Calculated properties

| crystal | symmetry | system | measured | functional | remark | result |
|---|---|---|---|---|---|---|
| TiTaMoAl | P4mm | - | - | DFT-PBEsol | doubtful | average Fermi velocity 2.675 10⁵ m/s; product of resistivity and electron mean free path along the c direction 18.19 10⁻¹⁶ Ω m² |
| beta-AlPt | - | - | - | WC | doubtful | average Fermi velocity 10.11 10⁵ m/s |
| epsilon-TiH2 | I4/mmm | - | - | DFT-r2SCAN | doubtful | average Fermi velocity 2.570 10⁵ m/s |
| AuPd₂In | P3̄m1 | at the lattice parameters of AuAg₂In | - | DFT (LDA) | doubtful | average Fermi velocity 5.792 10⁵ m/s |
| L10 NiCu | P4/mmm | - | - | DFT-PBE | - | average Fermi velocity 2.939 10⁵ m/s |
| fcc Ag | - | +1.5% (001) biaxial strain, out-of-plane dimension fixed | unstrained Ag (Fm-3m): plasma energy = 9 eV (approximate, Drude plasma energy), plasma energy = 9.2 eV (Drude plasma energy), plasma energy = 9.1 eV (300 K, infrared Drude fit) | DFT-r2SCAN | - | average Fermi velocity 14.54 10⁵ m/s; direction-averaged ωp 9.215 eV; ab-plane unscreened plasma frequency 9.213 eV; unscreened plasma frequency along c 9.218 eV; ρ0λ averaged over transport directions 8.645 10⁻¹⁶ Ω m²; basal-plane resistivity scaling figure of merit (ρ0λ) 8.644 10⁻¹⁶ Ω m² |
| Ti₂AlCu | P4mm | at the lattice parameters of Ti₂RuCu | - | DFT-PBEsol | - | average Fermi velocity 2.523 10⁵ m/s; direction-averaged ωp 4.253 eV; ab-plane unscreened plasma frequency 4.689 eV; unscreened plasma frequency along c 3.206 eV; ρ0λ averaged over transport directions 9.358 10⁻¹⁶ Ω m²; basal-plane resistivity scaling figure of merit (ρ0λ) 8.214 10⁻¹⁶ Ω m² |
| Co₂P | Fm3̄m | - | - | DFT-r2SCAN | - | average Fermi velocity 5.654 10⁵ m/s; GH 121.6 GPa; aggregate Young's modulus Y (VRH) 312.7 GPa; elastic stiffness constant C11 472.0 GPa; elastic stiffness constant C12 129.5 GPa; elastic stiffness constant C44 96.37 GPa |
| B2 WMo | - | - | - | DFT-PBEsol | doubtful | average Fermi velocity 5.948 10⁵ m/s |
| AuCu3-type YIn₃ | - | -3% (001) biaxial strain | - | DFT-r2SCAN | doubtful | average Fermi velocity 6.981 10⁵ m/s |
| L12 Ni₃Ge | Pm3̄m | +2.4% uniaxial deformation along [111], cell otherwise fixed | - | DFT-PBE | - | average Fermi velocity 1.564 10⁵ m/s; strain energy 6.081 meV atom⁻¹; σ (uniaxial, tension positive) 7.114 GPa |
| CsCl-type LiAg | Pm-3m | - | - | LAK | doubtful | average Fermi velocity 9.632 10⁵ m/s |
| TaAgCo₂ | P4/mmm | at the lattice parameters of TaRuCo₂ | - | DFT-PBEsol | - | average Fermi velocity 2.805 10⁵ m/s; largest local magnetic moment (spin contribution) 0.000 Bohr magnetons |
| TaNbAg₂ | P4/mmm | - | - | DFT-PBE | - | average Fermi velocity 4.729 10⁵ m/s |
| PtCu3 | Pm-3m | - | - | DFT-PBEsol | doubtful | average Fermi velocity 5.143 10⁵ m/s |
| D022 VAl₃ | I4/mmm | at 3 GPa | - | DFT-PBEsol | - | average Fermi velocity 2.177 10⁵ m/s |